{"compound": "SrCa3Hf4O12", "space_group": "Pm", "method": "r2SCAN", "remark": "signs depend on the cell's orientation", "e11 coefficient [C m⁻²]": -0.21, "e12 coefficient [C m⁻²]": 0.10, "e13 coefficient [C m⁻²]": 0.06, "e15 coefficient [C m⁻²]": 0.16, "e24 coefficient [C m⁻²]": 0.08, "e26 coefficient [C m⁻²]": -0.17}
{"compound": "SnGe2F6", "space_group": "C2/c", "system": "n-type carriers", "method": "HSE06 + SOC", "highest power factor normalised by the relaxation time at 300 K [×10¹⁰ W/(m K² s)]": 8.4, "highest power factor normalised by the relaxation time at 600 K [×10¹⁰ W/(m K² s)]": 21, "highest power factor normalised by the relaxation time at 900 K [×10¹⁰ W/(m K² s)]": 31}